| compound | symmetry | system | functional | remark | result |
|---|---|---|---|---|---|
| zincblende SiGe | F$\bar{4}$3m | Zn-for-Si substitution, an ordered alloy, charge -1, spin 1/2, about Cs symmetry, nucleus: Si with 4 Ge at 2.40 to 2.41 Å, 6.08 Å from the atom with the most spin | r2SCAN on HSE06 geometries | probably depends on the cell's size; the isotropic part lacks core polarization | ²⁹Si Fermi contact term -10.2 MHz; ²⁹Si anisotropic HFCC A$_{aniso}$ (A∥ = A$_{iso}$ + 2A_aniso) -3.43 MHz |
| amorphous oxide with a metal composition of In:Ga:Zn = 3:1:2 | - | In atom (bonded to 5 O; 2.68 Å from the defect) at an O vacancy with one H 4.4 Å away (charge -1; as H on metal; the missing O was bonded to 3 In; the metals nearest to the vacant site are In at 1.5 Å, In at 2.2 Å, Ga at 2.5 Å, In at 2.7 Å and In at 3.5 Å) | r2SCAN | not checked against measurements; a learned potential made the glass; it may ionize in a larger cell; metals trap two of the electrons, and in HSE06 such forms are almost never as stable as charge +1; includes a lasting rearrangement of the glass; without the cell's charged background, about 0.2 eV higher per unit of positive charge; with the core hole its sign may differ | initial-state indium 1s core-electron binding energy minus its mean value in the film without defects -0.23 eV; defect-induced initial-state shift in the In 1s binding energy of the same atom -0.16 eV |
| layered hexagonal polymorph of AlN (kept unbuckled) containing 2.08% hafnium in its cation sublattice and 2.08% carbon in its anion sublattice | - | fully relaxed, single Al$_{47}$HfCN$_{47}$ SQS | LDA | not checked against measurements | total energy difference with respect to the wurtzite phase 171.9 meV per formula unit |
| shorted metal/AlN/metal structure ((0001)-oriented wurtzite film, Ru(0001) electrodes) | - | 16 cation monolayers (ML), hcp Ru lattice-matched to the film by strain, ideal abrupt interfaces, one domain | r2SCAN+rVV10 | not checked against measurements; sensitive to the k-mesh | electric displacement field at the center of the film 135.4 μC cm⁻² |
| sublimation 2 Pr(C2H12B2N)3(s) → Pr2B12C12H72N6(g) (C2H12B2N has SMILES [BH3-][N+]([BH3-])(C)C) | - | chain-like P21/c structure with a 4-formula-unit primitive cell | rev-vdW-DF2 | this method missed its lab check on differences between like compounds; probably too high, as the crystal has no thermal expansion or disorder | entropy change from crystal to vapour at 298 K and a pressure of 1 bar 262 J/(mol K) |
| the reaction SiBr3CH3* → SiBr2CH3* + Br* on Si-terminated ZrSi2(021) (axes c < a < b) | - | - | optB88-vdW//rev-vdW-DF2 | the same calculation in rev-vdW-DF2 missed its lab check; the saddle is mainly another motion than the bond's breaking | E$_{TS}$ − E$_{IS}$, with the adsorbed reactant as initial state 0.21 eV; apparent activation barrier, referenced to the gas-phase reactant -0.41 eV |
| HZO | Pc | Sc-for-Hf substitution paired with an Y-for-Hf substitution, polar orthorhombic phase, Hf and Zr in alternate (001) planes, charge -1, spin 1/2, about C1 symmetry, nucleus: O with 2 Zr at 2.05 to 2.17 Å and 1 Hf at 2.16 Å, 2.82 Å from the atom with the most spin | HSE06 | this charge is never the stable one | ¹⁷O A-tensor eigenvalue of smallest magnitude -0.89 MHz; oxygen-17 hyperfine interaction tensor eigenvalue with the middle absolute value -1.03 MHz; largest-magnitude principal value of the ¹⁷O hyperfine tensor -8.59 MHz; A$_{iso}$^core(¹⁷O) 1.96 MHz |
| binding of C$_3$H$_2$O$_4$²⁻ to [Pd(C$_3$H$_2$O$_4$)(H$_2$O)$_2$] in water to give [Pd(C$_3$H$_2$O$_4$)$_2$]²⁻ and 2 H$_2$O | - | ligand, in any protonation state: malonate | r2SCAN-D4/SMD//B3LYP-D4 with no outer waters | the same calculation in ωB97M-V/SMD missed its lab check; the method's mean absolute error on like measurements is 10.1 log units | log10 of the complex formation constant at 25 °C 17.5 |
| polar orthorhombic (Pca21) ZrO2 with N on 3.12% of the anion sites and compensating vacancies on 1.56% of the O sites | - | (111) film at +2% biaxial strain, Zr32O61N2 cell, uniform polarization reversal with the polar and spacer layers swapping roles | PBEsol | not checked against measurements | ferroelectric switching barrier 37.6 meV per formula unit; E$_{reversed}$ − E$_{initial}$ (dopants fixed in place) 27.7 meV per formula unit; ferroelectric polarization P$_s$ along c, half of the total reversal 2P_s 46.0 μC cm⁻² |
| ZnSe (F-43m) with Ga on 1.56% of the Zn sites (3.4×10²⁰ cm⁻³) | - | periodic array of neutral dopants, at the undoped r2SCAN lattice, no spin-orbit coupling | LAK on r2SCAN geometries | not checked against measurements | calculated undoped host band gap 2.322 eV |
| NiCp(NO) adsorbed on Si-terminated NiSi2(111) precovered with 5.2 I per nm² | - | in-plane cell area 1.15 nm² | r2SCAN+rVV10//rev-vdW-DF2 | the same calculation in rev-vdW-DF2 missed its lab check on clean surfaces; an adsorbed state may be short-lived | binding energy to the surface (negative if bound) -0.96 eV |
| CH$_3$N(CH)CH$_2$(a) → CH$_3$NCH$_2$(a) + CH(a) on the platinum (111) surface | - | - | rev-vdW-DF2 | not checked against measurements | ΔE$_{rxn}$ (species adsorbed separately) -0.15 eV |
| NH$_2$- and NH-covered beta-phase Si$_3$N$_4$(10$\bar{1}$0) (4.5 and 4.5 per nm², respectively) | - | O atom (in O2; bonded to O; accepting an H bond from N) of reacted O3 (split into H2NO (with NH2 from the slab, with no bond to the surface) and O2 (on Si)), surface coverage 0.76 nm⁻² | PBEsol ΔSCF on r2SCAN+rVV10 geometries | not checked against measurements; other products may be lower; less sure, as electrons probably drifted into a level that the hole pulls down | O 1s CLS vs. O bonded to 2 O in gas-phase O$_3$ -10.78 eV |
| near-interface O vacancy complexed with 2 H atoms at a-Al$_2$O$_3$/β-Ga$_2$O$_3$($\bar{2}$01) | - | site 3.3 Å deep in the β-Ga$_2$O$_3$ layer from interface 1 | r2SCAN | one site in one model; its depth differs with its charge; this method missed its lab check | O-H bond length, charge state +2 0.977 Å; oxygen–hydrogen harmonic stretching wavenumber, charge state +2 3547 cm⁻¹; anharmonic ν(O-H), q = +2 3338 cm⁻¹; harmonic O-D stretch wavenumber at charge state +2 2582 cm⁻¹; anharmonic O-D stretch wavenumber at charge state +2 2471 cm⁻¹ |
| rhombohedral barium titanate | - | Pt interstitial, atoms exchanged with reservoirs of the pure elements | rev-vdW-DF2 with HSE06 band edges | a lower state may be missing; not checked against measurements | ΔH$_f$ (E$_F$ = E$_{VBM}$ + E$_g$/2) 4.26 eV; thermodynamically stable charge state at E$_F$ = E$_{VBM}$ + E$_g$/2 2 e |
| the reaction RuH2(PF3)* → RuH2* + PF3* on Al/Ru-terminated RuAl(110) | - | - | optB88-vdW//rev-vdW-DF2 | the same calculation in rev-vdW-DF2 missed its lab check; a ligand is bound by another atom than usual; the saddle has no imaginary mode on a rigid slab | E$_{TS}$ − E$_{IS}$, with the adsorbed reactant as initial state 0.12 eV |